Simulation summary

Compound  System  Functional  Hirshfeld spin on the bound CO  Hirshfeld spin population on the tetrahydrofuran ligand
gaseous RhCp(CO)(thf)⁺  doublet, cation of: carbonyl(cyclopentadienyl)(tetrahydrofuran)rhodium  ωB97X-D3(BJ)  0.05  0.04